With r2SCAN meta-GGA, we obtain for a pair made of a native N interstitial and P replacing N (N_i–P_N) in GaN (q = -1, point group C1) a bond length P-N (at the defect) of 1.683 Å and a net spin moment of 0 μB.